Simulation summary

## Mo2TaV (C2/m, #12)
r²SCAN results
average of the 8 shortest interatomic distances from the V site: 2.727 angstrom